* zirconium mononitride (ZrN) (Fm-3m, no. 225), freestanding NW (wire axis ∥ [110], D = 0.81 nm), wire stoichiometry Zr7N7, 14 atoms in the 1D unit cell: PBEsol on rescaled r2SCAN geometries (remark: another spin state competes) density of states at the Fermi level 0.560 states/(eV atom)